Simulation summary

When Pb solute atom at the [001] symmetric tilt Σ5 (310) grain boundary in face-centred cubic Au (1 solute atom per 0.54 nm²) is calculated with r2SCAN (remark: only its sign was checked against measurements), the ΔW_sep per solute atom (Rice-Wang), solute at the most stable site of either fracture surface, negative for embrittlement is -0.63 eV and the areal change in separation energy caused by the solute, for the most favorable site on either fracture surface is -0.19 J m-2.
We ran RPBE on Si at the Mo(001)/TiN(001) coincidence interface (areal solute density 1/0.79 nm⁻², commensurate 8:9 surface cells, θ = 45°, ε(TiN) = -0.7%, -0.7%) (remark: the same calculation in r2SCAN missed its lab check; an idealized interface, with no sites tried inside the TiN) and found that its Rice-Wang ΔW_sep per solute, solute retained on the cleaved TiN surface (< 0 embrittling) is 2.95 eV.
When Zn at the Σ13 (320)[001] symmetric tilt grain boundary in fcc Cu (one solute atom per 0.69 nm²) is calculated with PBEsol (remark: only its sign in r2SCAN was checked against measurements), the Rice-Wang change in work of separation per solute atom, solute left in its as-cleaved position (negative if embrittling) is -0.14 eV.
We ran r2SCAN on Mo at the Σ11 (113)[1-10] symmetric tilt grain boundary in fcc Rh (one solute atom per 0.84 nm²) (remark: only its sign was checked against measurements) and found that its Rice-Wang change in work of separation per solute atom, solute left in its as-cleaved position (negative if embrittling) is 0.12 eV and its change in work of separation per unit area (solute left in its as-cleaved position) is 0.02 J m-2.
We ran PBEsol on B interstitial at the (110) twin boundary in MnP-type NiSi (1 solute atom per 0.68 nm²) (remark: not checked against measurements; the fracture surfaces are metastable) and found that its ΔW_sep per solute atom (Rice-Wang), solute at the most stable site of either fracture surface, negative for embrittlement is -1.56 eV.
When interstitially dissolved B at the [11̄0] symmetric tilt Σ3 (111) grain boundary in CsCl-type RuAl (1 solute atom per 0.62 nm²) is calculated with PBEsol (remark: not checked against measurements; the fracture surfaces are metastable), the ΔW_sep per solute atom (Rice-Wang), solute at the most stable site of either fracture surface, negative for embrittlement is -1.57 eV.
We ran RPBE on Al at the Σ9 (221)[1-10] symmetric tilt grain boundary in fcc Ir (one solute atom per 0.89 nm²) (remark: only its sign in r2SCAN was checked against measurements) and found that its ΔW_sep per solute atom (Rice-Wang), solute at the most stable site of either fracture surface, negative for embrittlement is -0.51 eV.
We ran r2SCAN on IrAl (CsCl prototype), Σ3 (112)[11̄0] symmetric tilt grain boundary, W on Al site (1 solute atom per 0.88 nm²) (remark: not checked against measurements) and found that its ΔW_sep per solute atom (Rice-Wang), solute at the most stable site of either fracture surface, negative for embrittlement is -1.20 eV, its areal change in separation energy caused by the solute, for the most favorable site on either fracture surface is -0.22 J m-2 and its surface segregation energy from a substitutional site in bulk IrAl, solute at its most stable site on either fracture surface (negative if bound) is -2.73 eV.
When Cl substituting for Co at the Σ11 (113)[1-10] symmetric tilt grain boundary in fluorite CoSi2 (one solute atom per 0.94 nm²) is calculated with RPBE (remark: not checked against measurements; the fracture surfaces are metastable), the Rice-Wang change in work of separation per solute atom, solute left in its as-cleaved position (negative if embrittling) is -3.55 eV.
When hydrogen at the coincidence-lattice interface of rhodium (111) with the nitrogen-terminated (111) face of TiN (areal solute density 1/1.00 nm⁻², commensurate 16:13 surface cells, θ = 13.9°, ε(TiN) = -0.4%, -0.4%) is calculated with r2SCAN (remark: this method missed its lab check; an idealized interface, with no sites tried inside the TiN; the host has moments that may be an artifact), the Rice-Wang strengthening energy per solute atom (positive = strengthening, negative = embrittling), solute remaining on the Rh surface is -0.84 eV and the solute-induced change in work of separation, with the solute on the Rh side after fracture is -0.13 J m-2.
We ran RPBE on Ag segregant at the Σ3 (111)[11̄0] STGB in bcc Mo (1 solute atom per 0.69 nm²) (remark: only its sign in r2SCAN was checked against measurements) and found that its ΔW_sep per solute atom (Rice-Wang), solute at the most stable site of either fracture surface, negative for embrittlement is -1.16 eV.
When NiAl (CsCl prototype), Σ3 (111)[11̄0] symmetric tilt grain boundary, Mn on Al site (1 solute atom per 0.57 nm²) is calculated with PBEsol (remark: not checked against measurements), the ΔW_sep per solute atom (Rice-Wang), solute at the most stable site of either fracture surface, negative for embrittlement is 0.09 eV.
When Mg segregant at the coincidence interface between Mo(110) and β-Si₃N₄(0001) (areal solute density 1/1.05 nm⁻², commensurate 15:2 surface cells, θ = 19.5°, ε(Si₃N₄) = 3.6%, 1.5%) is calculated with r2SCAN (remark: this method missed its lab check; an idealized interface, with no sites tried inside the Si3N4; the fracture surfaces are metastable; includes a transfer of charge that parted faces wouldn't have), the Rice-Wang ΔW_sep per solute, solute retained on the cleaved Si₃N₄ surface (< 0 embrittling) is -1.45 eV and the segregation-induced change in W_sep per unit area (solute staying on the Si₃N₄ fracture surface) is -0.22 J m-2.
We ran PBEsol on Co segregant at the Σ3 (111)[11̄0] STGB in bcc Nb (1 solute atom per 0.76 nm²) (remark: only its sign in r2SCAN was checked against measurements; a lower structure of the clean boundary exists) and found that its ΔW_sep per solute atom (Rice-Wang), solute at the most stable site of either fracture surface, negative for embrittlement is 0.64 eV.
When S substituting for Al at the coincidence interface of NiAl(110) with bcc Ta(110) (interfacial solute density of one atom per 0.70 nm², 2:3 surface cells in coincidence at 0°, tantalum layer strained by 0.1% and 0.1%) is calculated with PBEsol (remark: the same calculation in r2SCAN missed its lab check; an idealized interface, with no sites tried inside the Ta; the conductor would break within itself first), the Rice-Wang strengthening energy per solute atom (positive = strengthening, negative = embrittling), solute remaining on the Ta surface is -1.68 eV.
We ran RPBE on N at the symmetric [12̄10] tilt grain boundary with (101̄3) boundary plane in hcp Ru (1 solute atom per 0.67 nm²) (remark: only its sign in r2SCAN was checked against measurements) and found that its ΔW_sep per solute atom (Rice-Wang), solute at the most stable site of either fracture surface, negative for embrittlement is -1.41 eV.